Computed values

* amorphous ternary oxide containing indium and zinc in a mole ratio of 2 to 1, In atom (bonded to 5 O; 2.56 Å from the defect) at interstitial H (charge -1; as a hydroxyl; nearest metals In at 2.4 Å, In at 2.5 Å, In at 2.6 Å, Zn at 2.6 Å and In at 2.9 Å): HSE06 on r2SCAN geometries (remark: such values missed their lab check, which had only other elements; a learned potential made the glass; the structure isn't a minimum in HSE06; it may ionize in a larger cell; metals trap two of the electrons, and in HSE06 such forms are almost never as stable as charge +1; includes a lasting rearrangement of the glass) ¹¹⁵In C_Q -177 MHz
* amorphous ternary oxide containing indium and zinc in a mole ratio of 5 to 1, In atom (bonded to 5 O; 3.41 Å from the defect) at an O vacancy (charge +2; the missing O was bonded to 3 In; nearest metals In at 2.2 Å, In at 2.4 Å, In at 2.7 Å, Zn at 2.9 Å and In at 3.4 Å): HSE06 on r2SCAN geometries (remark: such values missed their lab check, which had only other elements; a learned potential made the glass) ¹¹⁵In C_Q 96 MHz